Calculated properties

Formula; Symmetry; Case; Theory; Remark; Result
Al2 Ga1 N3; Cm; Vac_Ga, site 2a at 0.33 0 0.66; r2SCAN with HSE06 band edges; -; "number of unpaired spins in charge state +3 0.00; number of unpaired spins in charge state +1 0.00; number of unpaired spins in charge state 0 3; number of unpaired spins in charge state -1 2; number of unpaired spins in charge state -2 1; number of unpaired spins in charge state -3 0.00"
As1 Bi1 Ir2 Ti2; Pm; Se_As, site 1b at 0.62 0.5 0.39; r2SCAN with HSE06 band edges; further charges may be stable; "number of unpaired spins in charge state +1 0.00; number of unpaired spins in charge state 0 1"
stannite Cu₂BeSnS₄; -; Sn_Cu; r2SCAN with HSE06 band edges; further charges may be stable; "number of unpaired spins in charge state +3 0.00; number of unpaired spins in charge state +2 1; number of unpaired spins in charge state +1 0.00"
Cu2 O7 Sr4; P2₁/c; C_O, site 4e at 0.0 0.51 0.77; r2SCAN with HSE06 band edges; further charges may be stable; "number of unpaired spins in charge state +2 0.00; number of unpaired spins in charge state +1 1"
P4 Sr3; Fdd2; Se_P, site 16b at 0.09 0.17 0.99; r2SCAN+rVV10 with HSE06 band edges; -; "number of unpaired spins in charge state +1 0.00; number of unpaired spins in charge state 0 1; number of unpaired spins in charge state -1 0.00"
arsenic triselenide (As₂Se₃); C2/m; Sn_As, site 4i at 0.3 0 0.86; r2SCAN+rVV10 with HSE06 band edges; further charges may be stable; "number of unpaired spins in charge state +1 0.00; number of unpaired spins in charge state 0 1"
CsErCdTe3; Cmcm; Cd on Cs's site; r2SCAN+rVV10 with HSE06 band edges; -; "number of unpaired spins in charge state +1 0.00; number of unpaired spins in charge state 0 1; number of unpaired spins in charge state -1 0.00"
SrY2O4; Pnma; Mg on Y's site, site 4c at 0.08 0.25 0.39; r2SCAN with HSE06 band edges; -; "number of unpaired spins in charge state +1 0.00; number of unpaired spins in charge state 0 1; number of unpaired spins in charge state -1 0.00"
scheelite-type lutetium orthovanadate; I4₁/a; Lu_V; r2SCAN with HSE06 band edges; -; "number of unpaired spins in charge state +4 2; number of unpaired spins in charge state +3 1; number of unpaired spins in charge state 0 2; number of unpaired spins in charge state -1 1; number of unpaired spins in charge state -2 0.00"
molybdenum ditelluride (MoTe₂); P-6m2; Mo_Te, site 2g at 0 0 0.24; r2SCAN+rVV10 with HSE06 band edges; further charges may be stable; "number of unpaired spins in charge state +2 0.00; number of unpaired spins in charge state 0 2; number of unpaired spins in charge state -1 1"
Ag2 La2 O2 Se1 Te1; P4mm; Vac_O; r2SCAN with HSE06 band edges; further charges may be stable; "number of unpaired spins in charge state +2 0.00; number of unpaired spins in charge state +1 1; number of unpaired spins in charge state 0 0.00"
Cs2 In1 P2 Rb1; Ibam; C_P; r2SCAN+rVV10 with HSE06 band edges; -; "number of unpaired spins in charge state +1 2; number of unpaired spins in charge state 0 1"